transition-state theory on rev-vdW-DF2//r2SCAN+rVV10 gives the reaction O-WF5* + BH3 → O-WHF4* + BH2F (ligand swap with a co-reactant; following O-H* + WF6 → O-WF5* + HF; the grafted W is bonded to one O of the surface) on α-cristobalite SiO2(101) with single silanols (one OH per surface Si) at 4.9 per nm² (slab model with a 1.63 nm² lateral cell) (remark: not checked against measurements; a higher saddle may lie on the way; a lower path may exist; the products lie above the transition state) a log rate (base 10, s⁻¹ per free site) with the gas at 1 Torr as the initial state, at 100 °C of -1.1, a log rate (base 10, s⁻¹ per free site) with the gas at 1 Torr as the initial state, at 200 °C of -0.6, a log rate (base 10, s⁻¹ per free site) with the gas at 1 Torr as the initial state, at 300 °C of -0.2, a log rate (base 10, s⁻¹ per free site) with the gas at 1 Torr as the initial state, at 400 °C of 0.0, a log10(k/s⁻¹) from the adsorbed state at 100 °C of -0.3 and a log10(k/s⁻¹) from the adsorbed state at 200 °C of 2.3.

PBEsol on rescaled r2SCAN geometries predicts that a free-standing 2.96 nm thick (101) film of Pt2Si (I4/mmm) (27 atomic layers, both faces Pt-terminated and cut 0.82 Å above the next Si layer) (remark: this method missed its lab check on elements' work functions) has an electron work function of 5.04 eV.